Calculated properties

Formula; System; Functional; Remark; IR intensity per cell from the dynamic dipole normal to the surface [km/mol]
a-SiO2 with 4.1 surface OH sites per nm²; "band of the Si-O stretch of OH bonded to Si (mixed with the motion of the slab's own bonds; the higher in wavenumber of 2 such; one mode per cell) at the reacting site before the step O-H* + SiMe3Cl → O-SiMe2Cl* + CH4, 1.5 nm² cell"; rev-vdW-DF2; "not checked against measurements; one small patch, and a learned potential made the glass"; 48